First-principles data

DFT (PBE) predicts that a 2D sheet of In₂SSe₂ (remark: doubtful) has an electron affinity (EA) of 5.19 eV. DFT-LDA predicts that a 2D sheet of VGe₂As (R3m, rhombohedral) (3 layers) has a cleaving energy of 0.82 J m-2.